compound; symmetry; theory; V/N [Å3/atom]
CaIrGeSi₂; I4mm; r²SCAN; 18.0
K₃Au₃P₂; R3̄m; r²SCAN+rVV10; 25.9